DFT results

With DFT-r2SCAN, we obtain for the (20-25) surface of Ca2Pt3O8 in R-3m (ending in Ca over O) an energy of the lowest unoccupied surface state below the CBM of 1.27 eV and a mean tensile surface stress (τ11 + τ22)/2 of 0.6 N/m.